{"formula": "ordered Si0.5Ge2.5N4", "sg": "Pm", "xc": "PET-OMat-S+D3(BJ) (machine-learned potential)", "enthalpy of mixing ΔH_mix from the P63/m end members Si3N4 and Ge3N4 [meV per atom]": 10.41}